Relaxed structures from a DFT study of these cases:
- a 2-atom Re cluster on Ag(111)
- a single Re adatom on Ag(111)
- a 3-atom Re cluster on Ag(111)
- a 4-atom Re cluster on Ag(111)
- a 5-atom Re cluster on Ag(111)
- a 6-atom Re cluster on Ag(111)

They can include metastable forms and reference structures, such as a clean host or a free molecule. Learned potentials proposed many of the starting structures, and made any amorphous part.

A slab (Ag64Re5, net moment 2 μB), relaxed in r2SCAN+rVV10 with the first 32 atoms held:
69
Lattice="11.5315 0 0 5.7657 9.9866 0 0 0 25.6" pbc="T T F"
Ag 1.441 0.832 2
Ag 4.324 0.832 2
Ag 7.207 0.832 2
Ag 10.09 0.832 2
Ag 2.883 3.329 2
Ag 5.766 3.329 2
Ag 8.649 3.329 2
Ag 11.532 3.329 2
Ag 4.324 5.826 2
Ag 7.207 5.826 2
Ag 10.09 5.826 2
Ag 12.973 5.826 2
Ag 5.766 8.322 2
Ag 8.649 8.322 2
Ag 11.532 8.322 2
Ag 14.414 8.322 2
Ag 2.883 1.664 4.354
Ag 5.766 1.664 4.354
Ag 8.649 1.664 4.354
Ag 11.532 1.664 4.354
Ag 4.324 4.161 4.354
Ag 7.207 4.161 4.354
Ag 10.09 4.161 4.354
Ag 12.973 4.161 4.354
Ag 5.766 6.658 4.354
Ag 8.649 6.658 4.354
Ag 11.532 6.658 4.354
Ag 14.414 6.658 4.354
Ag 7.207 9.154 4.354
Ag 10.09 9.154 4.354
Ag 12.973 9.154 4.354
Ag 15.856 9.154 4.354
Ag 10.056 2.494 6.619
Ag 11.549 5.017 6.641
Ag 10.144 7.469 6.601
Ag 2.853 0.024 6.721
Ag 1.453 2.488 6.693
Ag 4.318 2.471 6.701
Ag 7.19 2.489 6.677
Ag 2.897 4.997 6.684
Ag 5.759 4.991 6.698
Ag 8.65 5.014 6.69
Ag 4.348 7.525 6.713
Ag 7.17 7.494 6.656
Ag 13.007 7.495 6.708
Ag 11.501 9.983 6.712
Ag 14.404 9.985 6.67
Ag 0.022 0.034 6.772
Ag 8.764 8.138 8.817
Ag 11.412 3.418 8.853
Ag 7.16 0.828 9.033
Ag 9.982 0.87 9
Ag 5.746 3.319 9.026
Ag 2.955 3.383 9.039
Ag 8.544 3.358 8.996
Ag 4.34 5.868 9.028
Ag 11.567 8.289 9.044
Ag 7.18 5.838 9.054
Ag 10.1 5.792 9.079
Ag 12.993 5.805 9.077
Ag 14.439 8.34 9.074
Ag 4.292 0.769 9.174
Re 1.462 0.971 9.228
Ag 5.818 8.358 9.181
Re 8.022 9.505 10.915
Re 12.783 2.578 11.034
Re 11.521 0.405 11.226
Ag 10.054 2.803 11.235
Re 2.005 1.09 12.587

A slab (Ag64Re5), relaxed in RPBE with the first 32 atoms held:
69
Lattice="11.9102 0 0 5.9551 10.3145 0 0 0 26.4407" pbc="T T F"
Ag 1.488 0.859 2.066
Ag 4.466 0.859 2.066
Ag 7.444 0.859 2.066
Ag 10.421 0.859 2.066
Ag 2.978 3.438 2.066
Ag 5.955 3.438 2.066
Ag 8.933 3.438 2.066
Ag 11.911 3.438 2.066
Ag 4.466 6.017 2.066
Ag 7.444 6.017 2.066
Ag 10.421 6.017 2.066
Ag 13.399 6.017 2.066
Ag 5.955 8.595 2.066
Ag 8.933 8.595 2.066
Ag 11.911 8.595 2.066
Ag 14.887 8.595 2.066
Ag 2.978 1.719 4.497
Ag 5.955 1.719 4.497
Ag 8.933 1.719 4.497
Ag 11.911 1.719 4.497
Ag 4.466 4.298 4.497
Ag 7.444 4.298 4.497
Ag 10.421 4.298 4.497
Ag 13.399 4.298 4.497
Ag 5.955 6.877 4.497
Ag 8.933 6.877 4.497
Ag 11.911 6.877 4.497
Ag 14.887 6.877 4.497
Ag 7.444 9.455 4.497
Ag 10.421 9.455 4.497
Ag 13.399 9.455 4.497
Ag 16.377 9.455 4.497
Ag 3.045 5.123 6.819
Ag 11.859 5.124 6.816
Ag 13.392 7.799 6.816
Ag 0.013 0.006 6.912
Ag 5.937 0.021 6.914
Ag 8.927 0.008 6.908
Ag 7.432 2.557 6.926
Ag 10.422 2.559 6.886
Ag 8.925 5.146 6.889
Ag 5.973 5.152 6.892
Ag 7.46 7.74 6.912
Ag 10.43 7.727 6.91
Ag 16.372 7.738 6.9
Ag 8.934 10.304 6.932
Ag 1.515 2.61 6.96
Ag 4.434 2.591 6.951
Ag 13.416 5.998 8.916
Ag 10.427 0.845 9.305
Ag 1.506 0.868 9.336
Ag 5.944 3.425 9.336
Ag 8.906 3.399 9.32
Ag 11.847 3.377 9.347
Ag 4.554 6.017 9.327
Ag 7.46 6.002 9.303
Ag 10.373 5.975 9.343
Ag 5.998 8.596 9.318
Ag 14.948 8.624 9.336
Ag 11.87 8.677 9.293
Ag 4.425 0.929 9.359
Ag 8.975 8.564 9.44
Ag 7.448 0.809 9.455
Ag 2.963 3.471 9.959
Re 14.6 6.501 11.342
Re 12.417 5.229 11.357
Re 11.351 7.307 11.719
Re 13.321 8.456 11.714
Re 14.316 4.498 12.497

A slab (Ag64Re5), relaxed in PBEsol with the first 32 atoms held:
69
Lattice="11.467 0 0 5.7335 9.9307 0 0 0 25.4569" pbc="T T F"
Ag 1.433 0.827 1.989
Ag 4.3 0.827 1.989
Ag 7.167 0.827 1.989
Ag 10.034 0.827 1.989
Ag 2.867 3.31 1.989
Ag 5.734 3.31 1.989
Ag 8.601 3.31 1.989
Ag 11.467 3.31 1.989
Ag 4.3 5.793 1.989
Ag 7.167 5.793 1.989
Ag 10.034 5.793 1.989
Ag 12.901 5.793 1.989
Ag 5.734 8.275 1.989
Ag 8.601 8.275 1.989
Ag 11.467 8.275 1.989
Ag 14.333 8.275 1.989
Ag 2.867 1.655 4.33
Ag 5.734 1.655 4.33
Ag 8.601 1.655 4.33
Ag 11.467 1.655 4.33
Ag 4.3 4.138 4.33
Ag 7.167 4.138 4.33
Ag 10.034 4.138 4.33
Ag 12.901 4.138 4.33
Ag 5.734 6.621 4.33
Ag 8.601 6.621 4.33
Ag 11.467 6.621 4.33
Ag 14.333 6.621 4.33
Ag 7.167 9.103 4.33
Ag 10.034 9.103 4.33
Ag 12.9 9.103 4.33
Ag 15.767 9.103 4.33
Ag 5.717 0.038 6.64
Ag 10.032 2.461 6.636
Ag 2.923 4.926 6.59
Ag 8.584 4.945 6.633
Ag 11.421 4.928 6.571
Ag 5.751 4.955 6.639
Ag 4.303 7.445 6.645
Ag 10.031 7.434 6.639
Ag 12.9 7.517 6.551
Ag 0.011 0 6.663
Ag 8.596 0.015 6.657
Ag 1.46 2.499 6.7
Ag 4.266 2.492 6.707
Ag 7.156 2.465 6.673
Ag 7.182 7.446 6.665
Ag 8.604 9.912 6.683
Ag 12.897 5.822 8.599
Ag 11.434 8.353 8.876
Ag 1.456 0.823 8.995
Ag 10.047 0.812 8.975
Ag 4.273 0.874 9.019
Ag 11.422 3.242 8.985
Ag 5.731 3.291 8.994
Ag 8.581 3.267 8.981
Ag 9.98 5.741 8.962
Ag 4.386 5.783 8.972
Ag 7.183 5.773 8.969
Ag 5.782 8.271 8.983
Ag 14.409 8.307 8.968
Ag 7.174 0.783 9.102
Ag 8.643 8.241 9.1
Ag 2.843 3.362 9.39
Re 14.068 6.291 10.948
Re 11.906 5.043 10.951
Re 10.838 7.126 11.246
Re 12.788 8.254 11.246
Re 13.819 4.231 11.953

A slab (Ag64Re5, net moment 3.2 μB), relaxed in RPBE with the first 32 atoms held:
69
Lattice="11.9102 0 0 5.9551 10.3145 0 0 0 26.4407" pbc="T T F"
Ag 1.488 0.859 2.066
Ag 4.466 0.859 2.066
Ag 7.444 0.859 2.066
Ag 10.421 0.859 2.066
Ag 2.978 3.438 2.066
Ag 5.955 3.438 2.066
Ag 8.933 3.438 2.066
Ag 11.911 3.438 2.066
Ag 4.466 6.017 2.066
Ag 7.444 6.017 2.066
Ag 10.421 6.017 2.066
Ag 13.399 6.017 2.066
Ag 5.955 8.595 2.066
Ag 8.933 8.595 2.066
Ag 11.911 8.595 2.066
Ag 14.887 8.595 2.066
Ag 2.978 1.719 4.497
Ag 5.955 1.719 4.497
Ag 8.933 1.719 4.497
Ag 11.911 1.719 4.497
Ag 4.466 4.298 4.497
Ag 7.444 4.298 4.497
Ag 10.421 4.298 4.497
Ag 13.399 4.298 4.497
Ag 5.955 6.877 4.497
Ag 8.933 6.877 4.497
Ag 11.911 6.877 4.497
Ag 14.887 6.877 4.497
Ag 7.444 9.455 4.497
Ag 10.421 9.455 4.497
Ag 13.399 9.455 4.497
Ag 16.377 9.455 4.497
Ag 4.455 2.585 6.838
Ag 7.475 2.556 6.848
Ag 5.95 5.214 6.825
Ag 8.88 10.29 6.825
Ag 11.946 10.299 6.849
Ag 11.912 0.012 6.927
Ag 1.492 2.571 6.922
Ag 10.415 2.589 6.92
Ag 8.921 5.138 6.938
Ag 2.986 5.158 6.922
Ag 11.915 5.154 6.91
Ag 7.459 7.726 6.924
Ag 13.387 7.736 6.92
Ag 16.367 7.728 6.927
Ag 10.432 7.755 6.938
Ag 14.904 10.305 6.902
Ag 4.395 0.745 9.049
Ag 6.018 3.556 9.049
Ag 7.5 0.828 9.332
Ag 10.439 0.86 9.339
Ag 11.897 3.437 9.331
Ag 2.937 3.463 9.344
Ag 10.421 6.016 9.317
Ag 13.393 6.029 9.331
Ag 5.954 8.596 9.323
Ag 14.896 8.58 9.339
Ag 7.449 6.037 9.393
Ag 8.917 8.579 9.392
Ag 1.49 0.877 9.503
Ag 8.933 3.413 9.506
Ag 4.452 6.008 9.504
Ag 11.932 8.608 9.504
Re 5.661 0.519 11.527
Re 3.58 1.716 11.534
Re 6.846 2.573 11.527
Re 4.77 3.776 11.534
Re 5.208 2.147 13.366

A slab (Ag64Re5), relaxed in PBEsol with the first 32 atoms held:
69
Lattice="11.467 0 0 5.7335 9.9307 0 0 0 25.4569" pbc="T T F"
Ag 1.433 0.827 1.989
Ag 4.3 0.827 1.989
Ag 7.167 0.827 1.989
Ag 10.034 0.827 1.989
Ag 2.867 3.31 1.989
Ag 5.734 3.31 1.989
Ag 8.601 3.31 1.989
Ag 11.467 3.31 1.989
Ag 4.3 5.793 1.989
Ag 7.167 5.793 1.989
Ag 10.034 5.793 1.989
Ag 12.901 5.793 1.989
Ag 5.734 8.275 1.989
Ag 8.601 8.275 1.989
Ag 11.467 8.275 1.989
Ag 14.333 8.275 1.989
Ag 2.867 1.655 4.33
Ag 5.734 1.655 4.33
Ag 8.601 1.655 4.33
Ag 11.467 1.655 4.33
Ag 4.3 4.138 4.33
Ag 7.167 4.138 4.33
Ag 10.034 4.138 4.33
Ag 12.901 4.138 4.33
Ag 5.734 6.621 4.33
Ag 8.601 6.621 4.33
Ag 11.467 6.621 4.33
Ag 14.333 6.621 4.33
Ag 7.167 9.103 4.33
Ag 10.034 9.103 4.33
Ag 12.9 9.103 4.33
Ag 15.767 9.103 4.33
Ag 4.282 2.495 6.582
Ag 7.202 2.458 6.595
Ag 5.731 5.023 6.581
Ag 8.549 9.904 6.58
Ag 11.507 9.911 6.593
Ag 14.36 9.915 6.647
Ag 11.468 0.005 6.671
Ag 10.029 2.489 6.67
Ag 12.893 2.474 6.66
Ag 8.594 4.949 6.685
Ag 11.475 4.961 6.662
Ag 14.338 4.976 6.66
Ag 7.186 7.437 6.676
Ag 12.893 7.448 6.669
Ag 15.763 7.443 6.671
Ag 10.044 7.462 6.685
Ag 4.253 0.738 8.706
Ag 5.79 3.399 8.711
Ag 7.239 0.785 8.968
Ag 10.057 0.825 9.003
Ag 2.818 3.337 8.968
Ag 11.457 3.305 8.999
Ag 7.174 5.802 9.049
Ag 10.035 5.791 8.975
Ag 12.9 5.802 9
Ag 5.74 8.271 8.977
Ag 14.347 8.255 9.003
Ag 1.432 0.83 9.1
Ag 8.613 3.293 9.115
Ag 4.298 5.79 9.105
Ag 8.598 8.268 9.052
Ag 11.488 8.27 9.111
Re 5.479 0.439 11.103
Re 3.377 1.648 11.106
Re 6.648 2.469 11.105
Re 4.556 3.682 11.108
Re 5.002 2.056 12.865

A slab (Ag64Re6, net moment 4.4 μB), relaxed in r2SCAN+rVV10 with the first 32 atoms held:
70
Lattice="11.5315 0 0 5.7657 9.9866 0 0 0 25.6" pbc="T T F"
Ag 1.441 0.832 2
Ag 4.324 0.832 2
Ag 7.207 0.832 2
Ag 10.09 0.832 2
Ag 2.883 3.329 2
Ag 5.766 3.329 2
Ag 8.649 3.329 2
Ag 11.532 3.329 2
Ag 4.324 5.826 2
Ag 7.207 5.826 2
Ag 10.09 5.826 2
Ag 12.973 5.826 2
Ag 5.766 8.322 2
Ag 8.649 8.322 2
Ag 11.532 8.322 2
Ag 14.414 8.322 2
Ag 2.883 1.664 4.354
Ag 5.766 1.664 4.354
Ag 8.649 1.664 4.354
Ag 11.532 1.664 4.354
Ag 4.324 4.161 4.354
Ag 7.207 4.161 4.354
Ag 10.09 4.161 4.354
Ag 12.973 4.161 4.354
Ag 5.766 6.658 4.354
Ag 8.649 6.658 4.354
Ag 11.532 6.658 4.354
Ag 14.414 6.658 4.354
Ag 7.207 9.154 4.354
Ag 10.09 9.154 4.354
Ag 12.973 9.154 4.354
Ag 15.856 9.154 4.354
Ag 7.196 2.489 6.636
Ag 5.726 4.982 6.621
Ag 8.683 5.007 6.606
Ag 5.787 0.013 6.725
Ag 8.658 0.019 6.721
Ag 1.46 2.498 6.727
Ag 4.288 2.467 6.67
Ag 10.142 2.475 6.65
Ag 11.538 4.989 6.7
Ag 14.403 4.981 6.707
Ag 7.202 7.525 6.66
Ag 10.089 7.501 6.717
Ag 12.979 7.486 6.725
Ag 15.854 7.503 6.692
Ag 8.647 9.951 6.722
Ag 17.291 9.985 6.725
Ag 8.693 3.323 8.806
Ag 7.19 5.79 8.784
Ag 5.713 3.228 8.921
Ag 4.268 5.886 9.015
Ag 1.466 0.816 9.054
Ag 4.299 0.778 9.052
Ag 11.612 3.322 9.103
Ag 12.988 5.829 9.087
Ag 10.186 5.872 9.063
Ag 5.747 8.342 9.116
Ag 11.546 8.354 9.062
Ag 14.412 8.361 9.083
Ag 7.245 0.849 9.163
Ag 10.114 0.827 9.155
Ag 2.932 3.357 9.193
Ag 8.621 8.239 9.232
Re 7.234 3.92 11.138
Re 8.425 5.94 11.229
Re 6.001 6.492 11.226
Re 8.839 2.198 11.34
Re 10.084 4.073 11.283
Re 4.936 4.491 11.324

A slab (Ag64Re6, net moment 0.7 μB), relaxed in r2SCAN+rVV10 with the first 32 atoms held:
70
Lattice="11.5315 0 0 5.7657 9.9866 0 0 0 25.6" pbc="T T F"
Ag 1.441 0.832 2
Ag 4.324 0.832 2
Ag 7.207 0.832 2
Ag 10.09 0.832 2
Ag 2.883 3.329 2
Ag 5.766 3.329 2
Ag 8.649 3.329 2
Ag 11.532 3.329 2
Ag 4.324 5.826 2
Ag 7.207 5.826 2
Ag 10.09 5.826 2
Ag 12.973 5.826 2
Ag 5.766 8.322 2
Ag 8.649 8.322 2
Ag 11.532 8.322 2
Ag 14.414 8.322 2
Ag 2.883 1.664 4.354
Ag 5.766 1.664 4.354
Ag 8.649 1.664 4.354
Ag 11.532 1.664 4.354
Ag 4.324 4.161 4.354
Ag 7.207 4.161 4.354
Ag 10.09 4.161 4.354
Ag 12.973 4.161 4.354
Ag 5.766 6.658 4.354
Ag 8.649 6.658 4.354
Ag 11.532 6.658 4.354
Ag 14.414 6.658 4.354
Ag 7.207 9.154 4.354
Ag 10.09 9.154 4.354
Ag 12.973 9.154 4.354
Ag 15.856 9.154 4.354
Ag 2.92 0.003 6.596
Ag 12.966 2.544 6.636
Ag 7.171 7.463 6.648
Ag 8.678 0.023 6.725
Ag 4.316 2.521 6.677
Ag 7.186 2.513 6.734
Ag 10.1 2.486 6.742
Ag 5.758 4.979 6.718
Ag 8.65 4.994 6.728
Ag 11.512 4.99 6.715
Ag 14.402 5.028 6.688
Ag 10.119 7.462 6.653
Ag 12.964 7.501 6.716
Ag 15.839 7.485 6.689
Ag 11.572 9.97 6.68
Ag 17.276 9.968 6.657
Ag 1.49 0.865 8.78
Ag 8.633 8.307 8.807
Ag 4.435 0.853 8.929
Ag 2.86 3.44 9.014
Ag 5.684 8.275 9.047
Ag 7.268 0.838 9.057
Ag 8.652 3.313 9.064
Ag 11.527 3.381 9.134
Ag 4.31 5.838 9.085
Ag 7.168 5.767 9.096
Ag 12.939 5.869 9.087
Ag 14.381 8.34 9.061
Ag 10.186 0.824 9.239
Ag 5.711 3.321 9.198
Ag 10.08 5.826 9.155
Ag 11.493 8.316 9.165
Re 8.839 9.853 11.13
Re 6.512 9.825 11.202
Re 1.444 2.216 11.257
Re 3.702 2.151 11.341
Re 7.295 7.462 11.282
Re 9.54 7.597 11.36

A slab (Ag64Re6, net moment 0.5 μB), relaxed in r2SCAN+rVV10 with the first 32 atoms held:
70
Lattice="11.5315 0 0 5.7657 9.9866 0 0 0 25.6" pbc="T T F"
Ag 1.441 0.832 2
Ag 4.324 0.832 2
Ag 7.207 0.832 2
Ag 10.09 0.832 2
Ag 2.883 3.329 2
Ag 5.766 3.329 2
Ag 8.649 3.329 2
Ag 11.532 3.329 2
Ag 4.324 5.826 2
Ag 7.207 5.826 2
Ag 10.09 5.826 2
Ag 12.973 5.826 2
Ag 5.766 8.322 2
Ag 8.649 8.322 2
Ag 11.532 8.322 2
Ag 14.414 8.322 2
Ag 2.883 1.664 4.354
Ag 5.766 1.664 4.354
Ag 8.649 1.664 4.354
Ag 11.532 1.664 4.354
Ag 4.324 4.161 4.354
Ag 7.207 4.161 4.354
Ag 10.09 4.161 4.354
Ag 12.973 4.161 4.354
Ag 5.766 6.658 4.354
Ag 8.649 6.658 4.354
Ag 11.532 6.658 4.354
Ag 14.414 6.658 4.354
Ag 7.207 9.154 4.354
Ag 10.09 9.154 4.354
Ag 12.973 9.154 4.354
Ag 15.856 9.154 4.354
Ag 5.722 0.002 6.647
Ag 10.098 2.554 6.623
Ag 11.556 5.031 6.647
Ag 7.227 7.452 6.648
Ag 5.813 9.953 6.625
Ag 14.362 9.964 6.623
Ag 2.858 0.001 6.729
Ag 1.443 2.464 6.709
Ag 4.33 2.498 6.699
Ag 7.236 2.515 6.707
Ag 2.883 4.989 6.699
Ag 5.763 4.997 6.698
Ag 8.662 4.971 6.729
Ag 10.091 7.491 6.697
Ag 12.987 7.512 6.73
Ag 15.828 7.506 6.708
Ag 10.09 0.833 8.683
Ag 7.058 0.823 8.95
Ag 4.255 0.836 9.04
Ag 5.764 3.326 9.049
Ag 11.599 3.466 8.951
Ag 4.33 5.825 9.049
Ag 7.241 5.764 9.038
Ag 10.104 5.834 9.049
Ag 13.012 5.886 9.039
Ag 5.85 8.197 8.953
Ag 8.648 8.309 9.049
Ag 11.521 8.331 9.049
Ag 2.882 3.334 9.05
Ag 1.391 0.833 9.281
Ag 8.676 3.286 9.279
Ag 14.441 8.367 9.279
Re 8.676 0.846 11.088
Re 10.812 2.052 11.09
Re 16.554 9.587 11.091
Re 11.478 0.821 13.094
Re 9.409 2.037 13.086
Re 15.151 9.629 13.088

A slab (Ag64Re6, net moment 0.3 μB), relaxed in RPBE with the first 32 atoms held:
70
Lattice="11.9102 0 0 5.9551 10.3145 0 0 0 26.4407" pbc="T T F"
Ag 1.488 0.859 2.066
Ag 4.466 0.859 2.066
Ag 7.444 0.859 2.066
Ag 10.421 0.859 2.066
Ag 2.978 3.438 2.066
Ag 5.955 3.438 2.066
Ag 8.933 3.438 2.066
Ag 11.911 3.438 2.066
Ag 4.466 6.017 2.066
Ag 7.444 6.017 2.066
Ag 10.421 6.017 2.066
Ag 13.399 6.017 2.066
Ag 5.955 8.595 2.066
Ag 8.933 8.595 2.066
Ag 11.911 8.595 2.066
Ag 14.887 8.595 2.066
Ag 2.978 1.719 4.497
Ag 5.955 1.719 4.497
Ag 8.933 1.719 4.497
Ag 11.911 1.719 4.497
Ag 4.466 4.298 4.497
Ag 7.444 4.298 4.497
Ag 10.421 4.298 4.497
Ag 13.399 4.298 4.497
Ag 5.955 6.877 4.497
Ag 8.933 6.877 4.497
Ag 11.911 6.877 4.497
Ag 14.887 6.877 4.497
Ag 7.444 9.455 4.497
Ag 10.421 9.455 4.497
Ag 13.399 9.455 4.497
Ag 16.377 9.455 4.497
Ag 5.906 5.144 6.825
Ag 8.973 5.168 6.817
Ag 5.981 0.017 6.934
Ag 8.945 0.027 6.933
Ag 4.431 2.55 6.882
Ag 1.509 2.579 6.946
Ag 7.429 2.581 6.858
Ag 10.479 2.557 6.861
Ag 14.88 5.148 6.919
Ag 11.919 5.151 6.913
Ag 4.47 7.744 6.92
Ag 10.417 7.746 6.933
Ag 13.406 7.736 6.929
Ag 7.435 7.777 6.865
Ag 8.928 10.275 6.931
Ag 17.851 10.312 6.952
Ag 7.414 5.988 9.033
Ag 9.001 3.428 9.088
Ag 5.873 3.35 9.226
Ag 1.512 0.833 9.342
Ag 4.436 0.8 9.324
Ag 4.408 6.076 9.343
Ag 11.928 8.637 9.342
Ag 12.011 3.436 9.425
Ag 13.424 6.029 9.363
Ag 10.549 6.066 9.358
Ag 14.885 8.645 9.356
Ag 7.486 0.897 9.472
Ag 10.44 0.867 9.492
Ag 3.026 3.474 9.49
Ag 5.924 8.62 9.459
Ag 8.899 8.489 9.566
Re 7.497 4.074 11.413
Re 8.706 6.079 11.473
Re 10.383 4.213 11.608
Re 6.301 6.711 11.581
Re 9.114 2.338 11.696
Re 5.211 4.718 11.7

A slab (Ag64Re6, net moment 0.2 μB), relaxed in PBEsol with the first 32 atoms held:
70
Lattice="11.467 0 0 5.7335 9.9307 0 0 0 25.4569" pbc="T T F"
Ag 1.433 0.827 1.989
Ag 4.3 0.827 1.989
Ag 7.167 0.827 1.989
Ag 10.034 0.827 1.989
Ag 2.867 3.31 1.989
Ag 5.734 3.31 1.989
Ag 8.601 3.31 1.989
Ag 11.467 3.31 1.989
Ag 4.3 5.793 1.989
Ag 7.167 5.793 1.989
Ag 10.034 5.793 1.989
Ag 12.901 5.793 1.989
Ag 5.734 8.275 1.989
Ag 8.601 8.275 1.989
Ag 11.467 8.275 1.989
Ag 14.333 8.275 1.989
Ag 2.867 1.655 4.33
Ag 5.734 1.655 4.33
Ag 8.601 1.655 4.33
Ag 11.467 1.655 4.33
Ag 4.3 4.138 4.33
Ag 7.167 4.138 4.33
Ag 10.034 4.138 4.33
Ag 12.901 4.138 4.33
Ag 5.734 6.621 4.33
Ag 8.601 6.621 4.33
Ag 11.467 6.621 4.33
Ag 14.333 6.621 4.33
Ag 7.167 9.103 4.33
Ag 10.034 9.103 4.33
Ag 12.9 9.103 4.33
Ag 15.767 9.103 4.33
Ag 4.265 2.452 6.627
Ag 7.161 2.483 6.611
Ag 10.09 2.46 6.611
Ag 5.687 4.951 6.577
Ag 8.635 4.98 6.575
Ag 7.161 7.486 6.621
Ag 5.76 0.013 6.684
Ag 8.61 0.022 6.682
Ag 11.464 0.002 6.68
Ag 1.457 2.477 6.678
Ag 11.474 4.96 6.66
Ag 14.318 4.951 6.664
Ag 12.909 7.445 6.682
Ag 10.035 7.461 6.678
Ag 15.769 7.462 6.657
Ag 8.603 9.895 6.678
Ag 7.132 5.762 8.724
Ag 8.675 3.308 8.769
Ag 5.662 3.215 8.871
Ag 1.467 0.803 8.995
Ag 4.278 0.771 8.99
Ag 11.571 3.292 9.04
Ag 10.14 5.842 9.004
Ag 12.915 5.796 9.033
Ag 4.236 5.852 8.956
Ag 11.487 8.31 9.003
Ag 14.332 8.319 9.022
Ag 10.071 0.822 9.094
Ag 7.207 0.857 9.113
Ag 2.909 3.332 9.129
Ag 5.713 8.307 9.069
Ag 8.574 8.196 9.164
Re 7.189 3.867 11.043
Re 8.372 5.866 11.107
Re 10.042 4.039 11.179
Re 4.92 4.5 11.244
Re 5.996 6.481 11.15
Re 8.809 2.161 11.251

A slab (Ag64Re6, net moment 0.4 μB), relaxed in RPBE with the first 32 atoms held:
70
Lattice="11.9102 0 0 5.9551 10.3145 0 0 0 26.4407" pbc="T T F"
Ag 1.488 0.859 2.066
Ag 4.466 0.859 2.066
Ag 7.444 0.859 2.066
Ag 10.421 0.859 2.066
Ag 2.978 3.438 2.066
Ag 5.955 3.438 2.066
Ag 8.933 3.438 2.066
Ag 11.911 3.438 2.066
Ag 4.466 6.017 2.066
Ag 7.444 6.017 2.066
Ag 10.421 6.017 2.066
Ag 13.399 6.017 2.066
Ag 5.955 8.595 2.066
Ag 8.933 8.595 2.066
Ag 11.911 8.595 2.066
Ag 14.887 8.595 2.066
Ag 2.978 1.719 4.497
Ag 5.955 1.719 4.497
Ag 8.933 1.719 4.497
Ag 11.911 1.719 4.497
Ag 4.466 4.298 4.497
Ag 7.444 4.298 4.497
Ag 10.421 4.298 4.497
Ag 13.399 4.298 4.497
Ag 5.955 6.877 4.497
Ag 8.933 6.877 4.497
Ag 11.911 6.877 4.497
Ag 14.887 6.877 4.497
Ag 7.444 9.455 4.497
Ag 10.421 9.455 4.497
Ag 13.399 9.455 4.497
Ag 16.377 9.455 4.497
Ag 10.43 2.63 6.838
Ag 5.996 10.281 6.838
Ag 14.838 10.295 6.837
Ag 2.944 0.002 6.937
Ag 5.92 0.008 6.867
Ag 1.483 2.544 6.928
Ag 4.47 2.58 6.903
Ag 7.477 2.589 6.929
Ag 8.947 5.127 6.937
Ag 2.977 5.153 6.903
Ag 5.952 5.159 6.903
Ag 11.935 5.184 6.865
Ag 7.454 7.701 6.867
Ag 10.421 7.736 6.902
Ag 13.418 7.764 6.937
Ag 16.351 7.759 6.929
Ag 10.42 0.857 8.972
Ag 7.297 0.847 9.278
Ag 4.39 0.862 9.308
Ag 2.974 3.443 9.321
Ag 5.953 3.432 9.322
Ag 11.975 3.574 9.27
Ag 7.48 5.948 9.308
Ag 4.473 6.017 9.321
Ag 10.434 6.023 9.322
Ag 13.441 6.083 9.307
Ag 6.039 8.473 9.277
Ag 8.931 8.582 9.322
Ag 11.899 8.603 9.322
Ag 14.923 8.653 9.65
Ag 1.423 0.861 9.653
Ag 8.965 3.381 9.653
Re 8.995 0.873 11.447
Re 11.145 2.095 11.437
Re 17.087 9.937 11.446
Re 11.825 0.86 13.469
Re 9.737 2.083 13.47
Re 15.673 9.972 13.472

A slab (Ag64Re6), relaxed in PBEsol with the first 32 atoms held:
70
Lattice="11.467 0 0 5.7335 9.9307 0 0 0 25.4569" pbc="T T F"
Ag 1.433 0.827 1.989
Ag 4.3 0.827 1.989
Ag 7.167 0.827 1.989
Ag 10.034 0.827 1.989
Ag 2.867 3.31 1.989
Ag 5.734 3.31 1.989
Ag 8.601 3.31 1.989
Ag 11.467 3.31 1.989
Ag 4.3 5.793 1.989
Ag 7.167 5.793 1.989
Ag 10.034 5.793 1.989
Ag 12.901 5.793 1.989
Ag 5.734 8.275 1.989
Ag 8.601 8.275 1.989
Ag 11.467 8.275 1.989
Ag 14.333 8.275 1.989
Ag 2.867 1.655 4.33
Ag 5.734 1.655 4.33
Ag 8.601 1.655 4.33
Ag 11.467 1.655 4.33
Ag 4.3 4.138 4.33
Ag 7.167 4.138 4.33
Ag 10.034 4.138 4.33
Ag 12.901 4.138 4.33
Ag 5.734 6.621 4.33
Ag 8.601 6.621 4.33
Ag 11.467 6.621 4.33
Ag 14.333 6.621 4.33
Ag 7.167 9.103 4.33
Ag 10.034 9.103 4.33
Ag 12.9 9.103 4.33
Ag 15.767 9.103 4.33
Ag 5.69 0.002 6.608
Ag 10.041 2.537 6.588
Ag 11.49 5.002 6.608
Ag 7.187 7.41 6.608
Ag 5.778 9.897 6.588
Ag 14.283 9.909 6.588
Ag 2.84 0 6.685
Ag 1.434 2.45 6.668
Ag 4.304 2.484 6.655
Ag 7.195 2.499 6.667
Ag 8.613 4.942 6.685
Ag 2.866 4.962 6.655
Ag 5.731 4.968 6.655
Ag 10.034 7.448 6.653
Ag 12.914 7.471 6.685
Ag 15.739 7.464 6.668
Ag 10.034 0.828 8.642
Ag 7.016 0.817 8.896
Ag 11.534 3.446 8.897
Ag 5.817 8.15 8.897
Ag 4.228 0.83 8.973
Ag 2.866 3.315 8.983
Ag 5.73 3.306 8.983
Ag 7.201 5.729 8.973
Ag 4.305 5.791 8.983
Ag 10.047 5.8 8.981
Ag 12.939 5.854 8.974
Ag 8.6 8.261 8.981
Ag 11.455 8.284 8.981
Ag 1.378 0.828 9.226
Ag 8.628 3.262 9.226
Ag 14.362 8.323 9.226
Re 8.616 0.841 11.02
Re 10.754 2.047 11.021
Re 16.464 9.525 11.02
Re 11.418 0.814 13.022
Re 9.353 2.032 13.02
Re 15.063 9.566 13.02
